Calculated properties

We ran hybrid DFT (HSE06) on Cu2SrTe2 (I4/mmm) and found that its energy of formation is -0.82 eV/atom. When GaAl2BAs4 (Pmm2) is calculated with PBEsol+D4, the energy of formation is -0.16 eV/atom. We ran WC on ZnBe3Se3Te (Pm) (remark: doubtful: it includes the strain energy of another functional's geometry) and found that its energy of formation is -0.61 eV/atom. We ran hybrid DFT (HSE06) on B6N2P2SbAs (P1) and found that its energy of formation is -0.15 eV/atom. When Au2ZnSnSeTe3 (Cm) is calculated with SCAN (remark: doubtful: it includes the strain energy of another functional's geometry), the energy of formation is -0.19 eV/atom. When ordered Cd0.8Mg0.2Te (R-3m) is calculated with optB88-vdW (remark: doubtful: it includes the strain energy of another functional's geometry), the energy of formation is -0.40 eV/atom. We ran r2SCAN+D3(BJ) on VNbO5 (Pmn2_1) and found that its energy of formation is -2.64 eV/atom. When ZnCuBaAs2 (I-4m2) is calculated with rSCAN, the energy of formation is -0.68 eV/atom.